Simulation summary

## RhCl adsorbed on Rh(111) precovered with 6.0 O per nm², 1.01 nm² cell
rev-vdW-DF2 results
shortest Rh-Rh bond length at the adsorbate/surface interface: 2.44 Å
minimum bond length from adsorbed-species chlorine to surface rhodium: 2.43 Å
internal Rh-Cl bond length of the adsorbate: 2.31 Å

## lutetium-doped wurtzite AlN (33.3% of cation sites), (0001) layer biaxially strained by -2%, one Al<sub>32</sub>Lu<sub>16</sub>N<sub>48</sub> quasirandom cell, no configurational averaging
PBEsol results
remark: the same calculation in r2SCAN+rVV10 missed its lab check
high-frequency relative permittivity ε<sub>∞</sub> perpendicular to c: 5.50
ε<sub>∞</sub>,∥: 5.67

## amorphous Si<sub>3</sub>N<sub>4</sub> film surface with NH<sub>2</sub> and NH site densities of 4.3 and 4.3 nm⁻², respectively, reaction N-H* + AlMe2(OiPr) → N-AlMe2* + iPrOH (AlMe2(OiPr) = isopropoxodimethylaluminium), supercell area of 1.16 nm²
optB88-vdW//r2SCAN+rVV10 results
remark: r2SCAN+rVV10 missed its lab check on barriers; a lower path may exist; its edge-sharing tetrahedra may be unusually reactive; one patch of a glass that a learned potential made; the slab has a lower form
activation energy E<sub>a</sub> referenced to the adsorbed state: 0.68 eV
ΔE<sub>TS</sub> (vs. separated reactants): -1.32 eV

## Si(100)-2×1 surface saturated with H–Si–Si–OH dimers, all oriented the same way within a row, reacted H2O2 (split into 2 × OH (on Si)), surface coverage 0.85 nm⁻²
r2SCAN on r2SCAN+rVV10 geometries results
remark: other products may be lower
adsorbate-induced vacuum level shift relative to the adsorbate-free surface: 0.01 eV

## pair of neutral Se and Ag atoms in vacuum, lowest electronic state found, relative to the separated-atom limit
scalar-relativistic PBE0 results
remark: not checked against measurements
interatomic potential energy U(r) at r = 0.7 Å: 762.5 eV
interatomic potential energy U(r) at r = 0.8 Å: 470.7 eV
interatomic potential energy U(r) at r = 0.9 Å: 291.0 eV
interatomic potential energy U(r) at r = 1 Å: 178.3 eV
interatomic potential energy U(r) at r = 1.1 Å: 110.0 eV
interatomic potential energy U(r) at r = 1.2 Å: 68.66 eV

## one Ag atom on free-standing monolayer 1H-MoS2 with O in place of one S of the upper face, at the transition state for passing through
r2SCAN+rVV10 results
atom height above the monolayer mid-plane: -0.10 Å
net Bader charge of Ag: 0.16 e
Hirshfeld spin population of Ag, N↑ − N↓: 0.05 μ_B
N↑ − N↓: 1 μ_B
shortest Ag–S interatomic distance: 2.34 Å
shortest Ag–Mo interatomic distance: 2.43 Å

## pair of neutral Fe and W atoms in vacuum, for the lowest-energy unrestricted determinant found
scalar-relativistic MP2 results
remark: unlike r2SCAN's
difference between the numbers of majority- and minority-spin electrons at 1.6 Å: 0.00
difference between the numbers of majority- and minority-spin electrons at 1.8 Å: 4

## CRh<sub>3</sub>Sc in Pm-3m, no. 221, at the r2SCAN equilibrium geometry
HSE06 results
remark: its Fermi surface is small, so slight doping could change this greatly
product of bulk resistivity and electron mean free path, ρ₀λ, for constant mean free path: 251 ×10⁻¹⁶ Ω m²